First-principles data

According to r²SCANh, CuAu-ordered Ga0.5Al0.5As (P-4m2, #115) has a static k value of 11.2.
At the r²SCAN0 level, tetragonal CsAlO2 (I4/mmm, #139) shows a static k value of 6.0.
According to r²SCAN, rhombohedral BiGaO3 (R3c, #161) has a static k value of 37.9.
According to r²SCANh, tetragonal Zn10Si9P16Te4 (I-4, #82) has a static k value of 11.1.
According to r²SCAN, tetragonal SrTe3O8 (P4_2/m, #84) has a static k value of 22.1.
At the r²SCAN level, ZnHfN2 (Pna21) shows a static k value of 11.6.
At the r²SCAN level, orthorhombic RbNa2PO4 (Pna2_1, #33) shows a static k value of 6.1.
Experimentally, SiO2 (amorphous) has a static permittivity of 3.9 (298 K). At the r²SCAN level, cubic SiO2 (I-43m, #217) shows a static k value of 3.1.
At the r²SCAN level, LiLuF4 (P21/c) shows a static k value of 9.5.
According to HSE06+D3, rhombohedral SrBi2O4 (R-3m, #166) has a static k value of 10.4.
According to r²SCAN, cubic Na4Ca(CN2)3 (Im-3m, #229) has a static k value of 8.4.
According to r²SCAN, Na2BiSbSe4 (C2) has a static k value of 39.3.
According to r²SCAN, monoclinic BeAlF5 (C2/c, #15) has a static k value of 4.1.
At the r²SCAN level, cubic ordered Mg0.75Zn0.25O (Pm-3m, #221) shows a static k value of 12.3.
At the r²SCAN+U, with HSE06's ε∞ level, monoclinic Bi2FeTa3O12 (Pc, #7) shows a static k value of 76.2.
At the r²SCANh level, tetragonal Al2GeTe (I-42d, #122) shows a static k value of 11.9.